Within DFT-PBEsol, the cesium lutetium scandium sulfide Cs2LuScS4 in R-3m is found to have a K0 of 49 GPa.
La3CP in Cmcm was studied in DFT-PBEsol, where its K0 equals 66 GPa.
Within hybrid DFT (HSE06), YCoMn in Pmma is found to have a K0 of 127 GPa.
Within MACE-MPA-0 (machine-learned potential), the W-Ru compound WRu5 in P-62m is found to have a K0 of 366 GPa.
the magnesium rhodium oxide Mg3RhO6 in R-3 was studied in PET-OMat-S (machine-learned potential), where its K0 equals 127 GPa.
Within PET-MAD-S 1.6 (machine-learned potential), the Ti-Ta-W compound TiTa2W8 in C2/m is found to have a K0 of 207 GPa.
Within DFT-PBEsol, Pt2MoTeSe5 in Cm is found to have a K0 of 45 GPa.
Within SevenNet-0 (machine-learned potential), Fe7Ni in I4/mmm is found to have a K0 of 104 GPa.
Within Stillinger-Weber (force field), HgZnSSe in R3m is found to have a K0 of 68 GPa.
the Hf-Fe-Co-Zn compound Hf8FeCoZn2 in I4/mmm was studied in DFT (r2SCAN), where its K0 equals 124 GPa.
Ga5AlP4Sb2 in P3m1 was studied in PET-OMAD-S (machine-learned potential), where its K0 equals 65 GPa.
Within PET-OMAD-S (machine-learned potential), Rb3KIn4P4H4 in R3m is found to have a K0 of 30 GPa.
Within DFT (r2SCAN), CaPbTeO6 in P312 is found to have a K0 of 99 GPa.
NbAl3 in Pm-3m was studied in DFT (r2SCAN), where its K0 equals 134 GPa.
Ru2NiSn3 in Cmmm was studied in DFT (r2SCAN), where its K0 equals 148 GPa.
Within SG4, the hafnium titanium cobalt antimonide Hf3Ti3CoSb2 in P-62m is found to have a K0 of 134 GPa.